Compound	Space group	measured	Functional	Formation energy [eV/atom]
scheelite-type potassium tetraoxotechnetate(VII)	-	formation enthalpy -1035.1 kJ/mol (298 K)	r2SCAN+rVV10	-1.9
MnOs	Pm-3m	-	DFT (r2SCAN)	-0.1
ordered Cs0.25K0.5Li0.25Se	I4/mcm	-	DFT (r2SCAN)	-1.1
ordered In0.5Ga0.5Se	R3m	-	r2SCAN+rVV10	-0.6
radium telluride	Fm-3m	-	DFT (r2SCAN)	-2.0
Ti5SiAs2	I4/mcm	-	DFT (r2SCAN)	-0.9
gamma-Fe2SiO4	Fd-3m	formation enthalpy -1471 kJ/mol (γ, 298 K)	r2SCAN+U	-2.2
Hf5Nb2Te4	I4mm	-	DFT-PBE	-0.5
FeZn3	I4/mmm	-	DFT (r2SCAN)	0.0
KH3PO4F	P1	-	r2SCAN+rVV10	-1.9
xenotime-type scandium orthoarsenate	-	-	hybrid DFT (HSE06)	-2.4
BaB2Se4	Cccm	-	DFT-PBE	-0.7
Ba2CoTi2O7	C2/c	-	r2SCAN+U	-2.9
TlLaF6	C2	-	DFT (r2SCAN)	-3.2
Cs9Cr2P4H5	C2/m	-	r2SCAN+rVV10	-0.4
titanium orthosilicate	P6_3mc	-	DFT (r2SCAN)	-3.1
ZnTaO3F	P-1	-	r2SCAN+rVV10	-2.8
Cs2Zn3N2S	P21	-	DFT (r2SCAN)	-0.4
AgAlP2Se6	C2	-	r2SCAN+D4	-0.4
Ra2BaBr6	I4/mmm	-	r2SCAN+rVV10	-2.5
hafnium dioxide	C2/m	HfO2 (phase not stated): formation enthalpy -1120 kJ/mol (298 K)	DFT (r2SCAN)	-3.6
La2FeGa10	I4/mmm	-	DFT (r2SCAN)	-0.5
HoSF	P4/nmm	-	DFT-PBE	-3.0
TiVO2	R-3m	-	DFT (r2SCAN)	-2.3